Computed values

Compound  Space group  Theory  Result
tetragonal Sr2Cu2TeSF2  P4mm  DFT-r2SCAN  volume 19 Å³ per atom
triclinic C6H6B2O4F2  P-1  r2SCAN+rVV10 shifted to the HSE06 gap  refractive index at 589 nm (at 53° from b) 1.51; refractive index at 589 nm (at 34° from a) 1.87; refractive index at 589 nm (at 34° from c) 1.95